First-principles data

Crystal  Symmetry  Case  Theory  net magnetic moment of the vacancy supercell relative to the pristine supercell [μB]
tetragonal In17Ir4Y19  P4/m, No. 83  neutral V_In defect  DFT (r2SCAN)  -0.48
TaSbO5  C2  neutral O vacancy  hybrid DFT (HSE06)  0.00